Simulation summary

r²SCAN run on amorphous In-Ga-Zn oxide (In:Ga:Zn = 4:1:1), O atom (bonded to 3 In and 1 Zn; 3.00 Å from the defect) at an O vacancy (charge 0; the missing O was bonded to 3 In; nearest metals In at 1.7 Å, In at 2.1 Å, In at 2.5 Å, In at 3.1 Å and In at 3.1 Å) (remark: such values missed their lab check; a learned potential made the glass; it may ionize in a larger cell; the sign means little, as η is near 1) finished: ¹⁷O C_Q = 2.46 MHz, EFG asymmetry parameter η = 0.99
r²SCAN run on amorphous Ga-Zn oxide (Ga:Zn = 1:2), O atom (bonded to 1 Ga and 2 Zn; 3.13 Å from the defect) at interstitial H (charge -1; as a hydroxyl; nearest metals Ga at 2.4 Å, Zn at 2.4 Å, Zn at 2.5 Å, Zn at 2.6 Å and Zn at 2.7 Å) (remark: such values missed their lab check; a learned potential made the glass; metals trap two of the electrons, and in HSE06 such forms are almost never as stable as charge +1) finished: ¹⁷O C_Q = 4.91 MHz, EFG asymmetry parameter η = 0.44
HSE06 on r2SCAN geometries run on non-crystalline In–Ga–Zn oxide with [In]:[Ga]:[Zn] = 1:2:1, O atom (bonded to 2 Ga and 1 Zn; to 2 Ga and 2 Zn without the defect; 1.51 Å from the defect) at interstitial H (charge -1; as a hydroxyl; nearest metals Ga at 2.2 Å, Zn at 2.4 Å, Zn at 2.5 Å, Ga at 2.5 Å and Zn at 2.6 Å) (remark: such values missed their lab check; a learned potential made the glass; metals trap two of the electrons, and in HSE06 such forms are almost never as stable as charge +1; includes a lasting rearrangement of the glass) finished: ¹⁷O C_Q = -4.67 MHz
HSE06 on r2SCAN geometries run on a-Ga-Zn-O (cation ratio Ga:Zn = 1:5), O atom (bonded to 1 Ga and 3 Zn; 3.21 Å from the defect) at an O vacancy with one H 2.6 Å away (charge -1; as H on metal; the missing O was bonded to 1 Ga and 2 Zn; the metals nearest to the vacant site are Zn at 1.4 Å, Zn at 1.5 Å, Zn at 1.8 Å, Ga at 2.5 Å and Zn at 2.9 Å) (remark: such values missed their lab check; a learned potential made the glass; it may ionize in a larger cell; metals trap two of the electrons, and in HSE06 such forms are almost never as stable as charge +1) finished: ¹⁷O C_Q = -4.24 MHz
LAK on r2SCAN geometries run on a-In-Zn-O (cation ratio In:Zn = 1:1), O atom (of a hydroxyl; neighbours Zn at 2.08 Å (which has 4 O), In at 2.25 Å (5 O), In at 2.39 Å (6 O); H at 1.002 Å; 1.0 Å from the defect) at interstitial H (charge -1; as a hydroxyl; nearest metals In at 2.6 Å, Zn at 2.6 Å, In at 2.6 Å, In at 2.9 Å and Zn at 2.9 Å) (remark: such values missed their lab check; a learned potential made the glass; metals trap two of the electrons, and in HSE06 such forms are almost never as stable as charge +1; includes a lasting rearrangement of the glass) finished: ¹⁷O C_Q = -4.45 MHz, EFG asymmetry parameter η = 0.59
r2SCAN with semicore states run on a-In-Ga-O (cation ratio In:Ga = 1:5), O atom (bonded to 1 In and 3 Ga at 1.86 to 2.60 Å), defect-free, quenched sample 3 (remark: such values missed their lab check; a learned potential made the glass; the sign means little, as η is near 1) finished: ¹⁷O C_Q = 3.43 MHz
r2SCAN with semicore states run on amorphous In-Ga-Zn oxide (In:Ga:Zn = 2:3:1), O atom (bonded to 2 In and 1 Ga at 1.88 to 2.14 Å), defect-free, quenched sample 4 (remark: such values missed their lab check; a learned potential made the glass) finished: ¹⁷O C_Q = 6.25 MHz
r²SCAN run on a-In-Zn-O (cation ratio In:Zn = 5:1), O atom (bonded to 4 In; 2.74 Å from the defect) at interstitial H (charge +1; as a hydroxyl; nearest metals Zn at 2.5 Å, Zn at 2.5 Å, In at 2.7 Å, In at 2.7 Å and In at 2.8 Å) (remark: such values missed their lab check; a learned potential made the glass) finished: ¹⁷O C_Q = -1.20 MHz, EFG asymmetry parameter η = 0.84
LAK on r2SCAN geometries run on a-Ga-Zn-O (cation ratio Ga:Zn = 5:1), O atom (bonded to 3 Ga; 2.89 Å from the defect) at an O vacancy (charge +2; the missing O was bonded to 3 Ga; nearest metals Ga at 1.6 Å, Ga at 2.2 Å, Ga at 2.6 Å, Ga at 3.3 Å and Ga at 3.4 Å) (remark: such values missed their lab check; a learned potential made the glass; includes a lasting rearrangement of the glass) finished: ¹⁷O C_Q = 5.09 MHz
r²SCAN run on non-crystalline In–Ga–Zn oxide with [In]:[Ga]:[Zn] = 2:1:1, O atom (bonded to 1 In, 2 Ga and 1 Zn; 2.78 Å from the defect) at an O vacancy (charge +2; the missing O was bonded to 2 In and 1 Ga; nearest metals In at 2.0 Å, In at 2.3 Å, Ga at 2.5 Å, In at 3.1 Å and In at 3.4 Å) (remark: such values missed their lab check; a learned potential made the glass; includes a lasting rearrangement of the glass) finished: ¹⁷O C_Q = 2.51 MHz, EFG asymmetry parameter η = 0.67
r²SCAN run on non-crystalline In–Ga–Zn oxide with [In]:[Ga]:[Zn] = 1:3:2, O atom (bonded to 1 In, 1 Ga and 2 Zn; 3.07 Å from the defect) at an O vacancy holding one H (charge +1; as H on metal; the missing O was bonded to 2 In and 1 Ga; nearest metals In at 1.9 Å, In at 2.1 Å, Ga at 2.8 Å, Zn at 3.3 Å and Ga at 3.4 Å) (remark: such values missed their lab check; a learned potential made the glass; the sign means little, as η is near 1) finished: ¹⁷O C_Q = -3.04 MHz, EFG asymmetry parameter η = 0.99
r²SCAN run on non-crystalline In–Ga–Zn oxide with [In]:[Ga]:[Zn] = 3:2:1, O atom (neighbours Ga at 1.83 Å (which has 3 O), Ga at 1.88 Å (4 O), Zn at 2.01 Å (4 O); 1.74 Å from the defect) at an O vacancy (charge 0; the missing O was bonded to 1 In, 1 Ga and 1 Zn; nearest metals Zn at 2.1 Å, In at 2.3 Å, Ga at 2.5 Å, Ga at 2.6 Å and Zn at 3.2 Å) (remark: such values missed their lab check; a learned potential made the glass) finished: ¹⁷O C_Q = 4.52 MHz, EFG asymmetry parameter η = 0.33
r²SCAN run on amorphous In-Ga-Zn oxide (In:Ga:Zn = 4:2:3), O atom (bonded to 2 In and 2 Zn; 2.93 Å from the defect) at an O vacancy (charge 0; the missing O was bonded to 2 In and 1 Zn; nearest metals In at 1.8 Å, Zn at 2.0 Å, In at 2.1 Å, In at 3.5 Å and Ga at 3.5 Å) (remark: such values missed their lab check; a learned potential made the glass) finished: ¹⁷O C_Q = -1.60 MHz, EFG asymmetry parameter η = 0.21
r²SCAN run on amorphous Ga-Zn oxide (Ga:Zn = 1:1), O atom (bonded to 1 Ga and 2 Zn; to 2 Ga and 1 Zn without the defect; 2.36 Å from the defect) at an O vacancy (charge +2; the missing O was bonded to 2 Ga and 1 Zn; nearest metals Ga at 1.6 Å, Ga at 2.0 Å, Zn at 2.0 Å, Zn at 3.0 Å and Zn at 3.4 Å) (remark: such values missed their lab check; a learned potential made the glass; includes a lasting rearrangement of the glass) finished: ¹⁷O C_Q = 4.93 MHz, EFG asymmetry parameter η = 0.28
LAK on r2SCAN geometries run on amorphous In-Ga-Zn oxide (In:Ga:Zn = 1:1:2), O atom (bonded to 1 Ga and 2 Zn; 3.93 Å from the defect) at interstitial H (charge +1; as a hydroxyl; nearest metals Ga at 2.4 Å, Zn at 2.5 Å, Ga at 2.7 Å, Zn at 2.8 Å and In at 2.9 Å) (remark: such values missed their lab check; a learned potential made the glass) finished: ¹⁷O C_Q = 4.97 MHz
LAK on r2SCAN geometries run on a-InGaZnO4 (low density, 5.53 g/cc), O atom (of a hydroxyl; neighbours Ga at 2.01 Å (which has 5 O), Zn at 2.02 Å (5 O), Ga at 2.21 Å (5 O); H at 0.976 Å; 0.98 Å from the defect) at two interstitial H from a split H2 (charge 0; as one H on metal and a hydroxyl; the metals nearest to either H are Zn at 1.6 Å, Ga at 2.4 Å, Zn at 2.5 Å, Ga at 2.6 Å and Zn at 2.7 Å) (remark: such values missed their lab check; a learned potential made the glass) finished: ¹⁷O C_Q = -5.52 MHz, EFG asymmetry parameter η = 0.52
HSE06 on r2SCAN geometries run on amorphous In-Ga-Zn oxide (In:Ga:Zn = 5:1:3), O atom (bonded to 2 In, 1 Ga and 1 Zn; to 2 In and 2 Zn without the defect; 2.61 Å from the defect) at an O vacancy holding one H (charge -1; as H on metal; the missing O was bonded to 2 In and 2 Zn; nearest metals In at 1.6 Å, In at 2.0 Å, Zn at 2.1 Å, Zn at 3.2 Å and Zn at 3.5 Å) (remark: such values missed their lab check; a learned potential made the glass; metals trap two of the electrons, and in HSE06 such forms are almost never as stable as charge +1) finished: ¹⁷O C_Q = -1.65 MHz
LAK on r2SCAN geometries run on non-crystalline In–Ga–Zn oxide with [In]:[Ga]:[Zn] = 10:1:1, O atom (bonded to 4 In at 2.11 to 2.27 Å) (the lower in coupling of 2 such), defect-free, quenched sample 5 (remark: such values missed their lab check; a learned potential made the glass) finished: ¹⁷O C_Q = 1.46 MHz
HSE06 on r2SCAN geometries run on am-Ga2O3, O atom (bonded to 3 Ga; 3.44 Å from the defect) at interstitial H (charge -1; as H on metal; nearest metals Ga at 1.5 Å, Ga at 2.6 Å, Ga at 2.6 Å, Ga at 2.7 Å and Ga at 3.4 Å) (remark: such values missed their lab check; a learned potential made the glass; usually not the lowest form at this charge) finished: ¹⁷O C_Q = 5.42 MHz
HSE06 on r2SCAN geometries run on a-In-Ga-O (cation ratio In:Ga = 1:2), O atom (bonded to 1 In and 2 Ga; 3.71 Å from the defect) at an O vacancy holding one H (charge +1; as H on metal; the missing O was bonded to 1 In and 3 Ga; nearest metals Ga at 1.9 Å, Ga at 1.9 Å, Ga at 2.2 Å, In at 2.3 Å and Ga at 3.4 Å) (remark: such values missed their lab check; a learned potential made the glass) finished: ¹⁷O C_Q = 5.27 MHz
r²SCAN run on amorphous In-Ga-Zn oxide (In:Ga:Zn = 1:3:6), O atom (bonded to 2 Ga and 2 Zn; 2.59 Å from the defect) at an O vacancy holding one H (charge -1; as H on metal; the missing O was bonded to 1 Ga and 3 Zn; nearest metals Zn at 1.7 Å, Ga at 1.8 Å, Zn at 2.1 Å, Zn at 2.1 Å and Ga at 3.4 Å) (remark: such values missed their lab check; a learned potential made the glass; it may ionize in a larger cell; metals trap two of the electrons, and in HSE06 such forms are almost never as stable as charge +1) finished: ¹⁷O C_Q = -2.42 MHz, EFG asymmetry parameter η = 0.23
r2SCAN with semicore states run on non-crystalline In–Ga–Zn oxide with [In]:[Ga]:[Zn] = 2:1:3, O atom (bonded to 2 In and 2 Zn at 2.00 to 2.14 Å), defect-free, quenched sample 7 (remark: such values missed their lab check; a learned potential made the glass; the sign means little, as η is near 1) finished: ¹⁷O C_Q = 2.90 MHz
LAK on r2SCAN geometries run on a-Ga-Zn-O (cation ratio Ga:Zn = 2:1), O atom (bonded to 3 Ga; 3.55 Å from the defect) at interstitial H (charge -1; as H on metal; nearest metals Ga at 1.6 Å, Ga at 2.5 Å, Ga at 2.9 Å, Ga at 3.0 Å and Ga at 3.2 Å) (remark: such values missed their lab check; a learned potential made the glass; usually not the lowest form at this charge) finished: ¹⁷O C_Q = 5.70 MHz
r²SCAN run on non-crystalline In–Ga–Zn oxide with [In]:[Ga]:[Zn] = 5:1:6, O atom (bonded to 3 In and 1 Zn; 3.19 Å from the defect) at an O vacancy (charge 0; the missing O was bonded to 2 In and 2 Zn; nearest metals In at 1.8 Å, In at 1.9 Å, Zn at 2.0 Å, Zn at 2.6 Å and Ga at 3.7 Å) (remark: such values missed their lab check; a learned potential made the glass) finished: ¹⁷O C_Q = -1.42 MHz, EFG asymmetry parameter η = 0.88